Calculated properties

trigonal In3GaS4 (P3m1), on the lattice of In3GaSe4 by PBE+D3(BJ) → mean electron effective mass 0.17 electron masses
CsCl-type RuSi (Pm-3m), -4.5% uniaxial strain along [001] by RPBE → volume 13 Å³ per atom
trigonal Hf3VS8 (P-3m1), +1% biaxial strain in the (0001) plane by rVV10 → volume 22 Å³ per atom
BaTaO3 (Pm-3m) by DFT-r2SCAN → density of states within about 0.2 eV of the Fermi level 0.236 states/eV per atom
monoclinic ScInSiGeO7 (C2), C2 order with 100% unlike pairs by LAK (remark: doubtful: it includes the strain energy of another functional's geometry) → formation energy -2.7 eV per atom
orthorhombic Ba2AuSbS4 (Pmmm), at 0.5 GPa by r2SCAN+D3(BJ) (remark: doubtful) → density of states within about 0.2 eV of the Fermi level 0.267 states/eV per atom
rhombohedral RuNi (R-3m) by WC → density of states within about 0.2 eV of the Fermi level 1.401 states/eV per atom
As2SeS2, sheet by BLYP → ionization potential 5.3 eV